Computed values

Compound & Symmetry & Case & Method & Result & lab value \\
\hline
Tl$_{2}$Re$_{3}$S$_{6}$ & C2/c, no. 15 & - & r²SCAN+rVV10 with the gap of HSE06, with independent particles & film extinction coefficient at 633 nm 0.00; Re(ñ) of the film at 633 nm 3.72 & - \\
Sc$_{4}$TeS$_{5}$ & C2/m, no. 12 & - & r²SCAN & compression modulus 52 GPa & - \\
SmAg2Ge2 & I4/mmm, No. 139 & - & r²SCAN & D$_{calc}$ 8.51 g/cm3; formation energy with respect to competing phases -1 meV atom⁻¹; total DOS at the Fermi energy 0.20 per eV per atom & - \\
Pt$_{5}$GaP & P4/mmm, no. 123 & - & r²SCAN & computed VBM–CBM gap 0.00 eV & - \\
cadmium tetraphosphide (CdP$_{4}$) & P2$_{1}$/c, no. 14 & - & r²SCAN+rVV10 & D$_{calc}$ 3.85 g/cm3; formation energy with respect to competing phases -30 meV atom⁻¹; cohesive energy 3.24 eV/atom & density 3.9 g/cm³ (monoclinic) \\
zincblende cadmium sulfide & F$\bar{4}$3m, no. 216 & - & r²SCAN & κ$_{L}$ along a at 300 K (BTE, r2SCAN) 15.20 W/(m·K); BTE-calculated b-direction phonon thermal conductivity κ$_{ph}$ at 300 K in r2SCAN 15.20 W/(m·K); lattice thermal conductivity along [001] at 300 K obtained by solving the BTE with r2SCAN force constants 15.20 W/(m·K); phonon MFP at 50% of cumulative κ$_{L}$ at 300 K from the Boltzmann transport equation with r2SCAN 171.9 nm; average LTC at 300 K excluding isotope scattering, from r2SCAN Boltzmann transport calculations 16.03 W/(m·K); Γ$_{4ph}$/Γ$_{total}$ of heat-carrying phonons at 300 K (r2SCAN, BTE) 32.3 % & CdS (greenockite, P63mc): thermal conductivity 14 W/(m K) (in the basal plane), thermal conductivity 16 W/(m K) (along c) \\
Sr$_{2}$AgIn$_{3}$ & P3m1, no. 156 & - & r²SCAN, from the optical spectrum & plasma frequency of the Drude term 3.78 eV & - \\
tungsten trioxide (WO$_{3}$) & P2$_{1}$/c, no. 14 & - & r²SCAN with the gap of HSE06, with independent particles & highest principal refractive index n$_{max}$ (λ → ∞) 2.35; single-oscillator energy E$_{0}$ 6.4 eV & - \\
In3AlSb4 & P-43m & (110) surface & r²SCAN & surface energy 0.49 J/m² & - \\
SrGa$_{2}$Te$_{4}$ & I$\bar{4}$, no. 82 & - & HSE06 & enthalpy of formation -0.84 eV/atom & - \\
Cu$_{2}$Te$_{3}$ & Pmma, no. 51 & element: Cu & r²SCAN, harmonic & r2SCAN frequency of the lowest optical mode at Γ (negative values denote imaginary frequencies) 34 1/cm; highest optical phonon frequency at the Gamma point calculated with r2SCAN without LO/TO splitting 192 1/cm; lowest r2SCAN vibrational frequency among modes that double the unit cell (negative for an imaginary mode) 23 1/cm; most negative vibrational frequency with the r2SCAN meta-GGA (0 if all frequencies are real) 0 1/cm; maximum phonon frequency (r2SCAN) 204 1/cm; mean vibrational frequency from the r²SCAN functional 105 1/cm & - \\
Cd$_{4}$TeSe$_{3}$(122) slab & Pmm2, no. 25 & - & r²SCAN+rVV10 & surface energy 0.44 J/m² & - \\
Zr3ON & R-3 & (10-11) surface & r²SCAN & work function 2.81 eV & - \\
TlTeI3 & P1 & - & AMSET without the carriers' screening of phonons (r²SCAN's bands fitted to HSE06's, with spin-orbit coupling) & POP share of the total hole scattering rate at 900 K (pure crystal) 92 %; p-type power factor anisotropy at 900 K (AMSET, best-axis peak over worst-axis value at the same doping) 2.1; peak thermoelectric power factor (PF) for holes along the most favorable axis calculated with AMSET at 900 K 1.6 μW/(cm K²); AMSET electrical conductivity at 900 K for a hole concentration of 10¹⁹ cm⁻³ 1 S/cm; AMSET carrier mobility at a p-type doping level of 10¹⁹ cm⁻³ and T = 900 K 1 cm²/(V s) & - \\
Sr5Ga6O14 & P21/c & - & r²SCAN & enthalpy of formation -2.56 eV/atom & - \\
ScWC$_{2}$ & I4$_{1}$/amd, no. 141 & - & r²SCAN & elastic shear modulus 203 GPa; E-modulus 490 GPa & - \\
Ca$_{4}$As$_{2}$S & I$\bar{4}$2d, no. 122 & - & r²SCAN+rVV10 & r2SCAN-BTE phonon thermal conductivity at 300 K, maximised over all directions 2.60 W/(m·K) & - \\
Y$_{5}$Si$_{2}$Bi$_{2}$ & Cmce, no. 64 & - & r²SCAN+rVV10 & computed VBM–CBM gap 0.00 eV & - \\
Hf$_{5}$Ge$_{2}$Sb$_{2}$ & Cmce, no. 64 & - & r²SCAN & enthalpy of formation -0.69 eV/atom & - \\
CuHg$_{2}$Se$_{3}$ & Cc, no. 9 & - & r²SCAN & computed VBM–CBM gap 0.00 eV & - \\
TlBSe3 & Cc & - & HSE06, on the structure from r²SCAN+rVV10, of the electrons alone, at long wavelengths & HSE06 birefringence 0.315; refractive index n (HSE06) 2.694 & - \\
CuCrSnS$_{4}$ & Imma, no. 74 & - & r²SCAN & D$_{calc}$ 4.55 g/cm3; formation energy with respect to competing phases -33 meV atom⁻¹; cohesive energy 3.93 eV/atom & CuCrSnS4 (cubic, Fd-3m): density 4.51 g/cm³ \\
chlorine (Cl) & Cmce, no. 64 & - & rev-vdW-DF2 & enthalpy of formation -0.20 eV/atom & - \\
Mg2MnGa3 & Cmcm & (111) surface & r²SCAN & surface energy 0.94 J/m² & - \\